{"compound": "pristine W(110)", "system": "MoCl5 adsorbed on a full inhibitor layer of imidazole (bound by imidazole → C3H3N2* + ½ H2; 6.1 per nm²), in-plane cell area 1.48 nm²", "method": "rev-vdW-DF2//r2SCAN+rVV10", "remark": "not checked against measurements; the adsorbed precursor is ionized, so this holds only at about one per cell", "molecular E_ads, negative for exothermic adsorption [eV]": -2.84}
{"compound": "amorphous Si3N4 with 4.3 NH2 and 4.3 NH per nm²", "system": "HfCl4 adsorbed on a full inhibitor layer of pinacolborane (bound by HBpin + H* → BC6H12O2* + H2; 1.7 per nm²), 1.16 nm² cell", "method": "optB88-vdW//r2SCAN+rVV10", "remark": "not checked against measurements; one patch of a glass that a learned potential made; the slab has a lower form", "molecular E_ads, negative for exothermic adsorption [eV]": -1.62}
{"compound": "a-Al2O3 with a surface OH coverage of 7.2 per nm²", "system": "bis(acetylacetonato)dioxomolybdenum adsorbed on a full inhibitor layer of acetylacetone (enol) (bound by Hacac + OH* → C5H7O2* + H2O; 3.6 per nm²), less one molecule per cell,, in-plane cell area 1.11 nm²", "method": "rev-vdW-DF2//r2SCAN+rVV10", "remark": "not checked against measurements; crowded by its periodic images; one patch of a glass that a learned potential made; the slab has a lower form", "molecular E_ads, negative for exothermic adsorption [eV]": -0.95}
{"compound": "clean TiN (100) facet", "system": "(1,3-cyclohexadiene)(p-cymene)ruthenium adsorbed, in-plane cell area 1.16 nm²", "method": "optB88-vdW//r2SCAN+rVV10", "remark": "not checked against measurements; crowded by its periodic images; the adsorbed molecule has a nearly broken bond", "molecular E_ads, negative for exothermic adsorption [eV]": -1.50}